DFT results

Calculations on Sc₃Si₅(1 0 1) (Fdd2, No. 43) (outermost layer 2 Si, subsurface Sc) with r²SCAN yield an E_vac − E_F of 4.1 eV.

With r²SCAN, we obtain for PuS(101̄1) (R3̄m, No. 166) (outermost layer Pu, subsurface S) an E_vac − E_F of 3.3 eV.

Calculations on the (011) surface of YCo3P2 (Pmmn) (ending in Y2Co over P) with r²SCAN yield an E_vac − E_F of 3.0 eV.

With r²SCAN, we obtain for ordered CuGa₀.₅Al₁.₅(0 0 1) (P4̄m2, No. 115) (outermost layer Cu, subsurface 2 Al) an E_vac − E_F of 4.0 eV.

Calculations on YMnRuSi₂(1 0 1) (I4̄m2, No. 119) (outermost layer a half layer of Y, subsurface Mn) with r²SCAN yield an E_vac − E_F of 3.4 eV.

With r²SCAN, we obtain for the (101) surface of LaAu3Si (I4mm) (ending in Au over Si) an E_vac − E_F of 4.5 eV.

Calculations on the (001) surface of Y2Ru4IrB4 (Fmmm) (ending in 2 B over Y) with r²SCAN yield an E_vac − E_F of 3.4 eV.

With r²SCAN, we obtain for the (100) surface of YPdPt2 (P4/mmm) (ending in PdPt over YPt) an E_vac − E_F of 5.0 eV.

With r²SCAN, we obtain for the (001) surface of C49 HfSi2 (Cmcm) (ending in HfSi2 over HfSi2) an E_vac − E_F of 4.4 eV. Experiment gives HfSi2 (Cmcm) a work function of 4.51 eV (298 K).

Calculations on YScNi₂Al(1 0 1) (Imm2, No. 44) (outermost layer a half layer of Al, subsurface Y) with r²SCAN yield an E_vac − E_F of 3.2 eV.

Calculations on BaAlGe(101̄1) (P6̄m2, No. 187) (outermost layer Al, subsurface Ba) with r²SCAN yield an E_vac − E_F of 3.1 eV.

With r²SCAN, we obtain for a (1 0 0) slab of β-brass (CuZn) (Pm3̄m, No. 221) (outermost layer a half layer of Zn, subsurface Cu) an E_vac − E_F of 4.2 eV.

With r²SCAN, we obtain for Ni₂VSn(1 0 0) (C2/m, No. 12) (outermost layer Ni, subsurface Sn and Ni) an E_vac − E_F of 3.9 eV.

With r²SCAN, we obtain for Tm₃Fe₄Ge₄(0 0 1) (Immm, No. 71) (outermost layer TmGe₂, subsurface Tm) an E_vac − E_F of 4.4 eV.

With r²SCAN, we obtain for alpha-IrSn₄(0001) (outermost layer Sn, subsurface Ir) an E_vac − E_F of 4.5 eV.

Calculations on Sc₂Mg₂CuAgAu₂(1 0 0) (P4̄m2, No. 115) (outermost layer ScMgAgAu, subsurface ScMgCuAu) with r²SCAN yield an E_vac − E_F of 3.9 eV.

Calculations on Co₂Ni(1 0 0) (Cmcm, No. 63) (outermost layer a half layer of Ni, subsurface Co) with r²SCAN yield an E_vac − E_F of 4.5 eV.

Calculations on the (110) surface of Cu2ZnGeSe4 (I-4) (ending in CuGeSe2 over CuZnSe2) with r²SCAN yield an E_vac − E_F of 5.1 eV.

Calculations on SiC(101̄2) (P6₃mc, No. 186) (outermost layer C, subsurface Si (out of SiC), C, C, a half layer of Si, Si (out of SiC), SiC (out of SiC₂), C, C, 2 Si, Si (out of SiC), 2 C, C, Si, 2 Si (out of Si₂C) and SiC) with r²SCAN yield an E_vac − E_F of 5.0 eV. Experimentally, SiC (phase not stated) has a work function of 3.5 eV (thermionic emission).

Calculations on LaMg₃Rh(1 0 1̄) (P2₁/m, No. 11) (outermost layer La, subsurface 2 Mg) with r²SCAN yield an E_vac − E_F of 3.1 eV.

Calculations on the (11-1) surface of Lu5Ru2O12 (C2/m) (ending in Lu over 2 O) with r²SCAN yield an E_vac − E_F of 4.7 eV.

With r²SCAN, we obtain for the (001) surface of Mg5In6Sn (Immm) (ending in Mg over MgIn2) an E_vac − E_F of 4.0 eV.

With r²SCAN, we obtain for the (01-1) surface of CoNi7Si8 (P-1) (ending in Si over Ni, Ni, Si, Ni, Si, Si and Ni) an E_vac − E_F of 4.9 eV.

Calculations on the (001) surface of BaFe2P2 (I4/mmm) (ending in half a plane of Ba over P) with r²SCAN yield an E_vac − E_F of 1.5 eV.

Calculations on Ni₃Sn(PO₄)₄(0 1 0) (Pm, No. 6) (outermost layer 2 O, subsurface Ni₂P₂O₄) with r²SCAN yield an E_vac − E_F of 7.8 eV.

With r²SCAN, we obtain for La₂Ir₃Sb₄(1 0 0) (Pnma, No. 62) (outermost layer Sb, subsurface Sb and Ir) an E_vac − E_F of 4.6 eV.

With r²SCAN, we obtain for NiSi₃P₂(1̄ 1 2) (P1, No. 1) (outermost layer 2 Si, subsurface Si) an E_vac − E_F of 4.8 eV.

Calculations on Ta₆C₃N(011̄2) (R3, No. 146) (outermost layer 2 Ta, subsurface CN) with r²SCAN yield an E_vac − E_F of 3.6 eV.

Calculations on ScRh₂Al(1 0 0) (Fm3̄m, No. 225) (outermost layer a half layer of Rh, subsurface ScAl) with r²SCAN yield an E_vac − E_F of 3.7 eV.

With r²SCAN, we obtain for LaPtSi₂(0 1 0) (Cmcm, No. 63) (outermost layer Pt, subsurface 2 Si) an E_vac − E_F of 5.0 eV.

Calculations on CePd₂As₂(1 0 1) (I4/mmm, No. 139) (outermost layer Ce, subsurface Pd) with r²SCAN yield an E_vac − E_F of 3.2 eV.

With r²SCAN, we obtain for YMnRuGe₂(1 0 1) (I4̄m2, No. 119) (outermost layer Y, subsurface Ru) an E_vac − E_F of 2.9 eV.